We ran r2SCAN+rVV10 on the reaction N-H* + HfCl4 → N-HfCl3* + HCl at a full inhibitor layer of benzoic acid (bound by PhCOOH + NH2* → C7H5O2* + NH3; 4.3 per nm²) on amorphous Si3N4 with 4.3 NH2 and 4.3 NH per nm² (1.16 nm² cell) (remark: not checked against measurements; from a constrained structure, not a true saddle; its edge-sharing tetrahedra may be unusually reactive; one patch of a glass that a learned potential made; the slab has a lower form) and found that its transition-state energy (relative to the separated reactants) is 2.72 eV, its activation barrier (from the adsorbed state) is 3.12 eV and its shift of the transition-state energy by the inhibitor (inhibited less uninhibited surface, each at its best site) is 4.01 eV.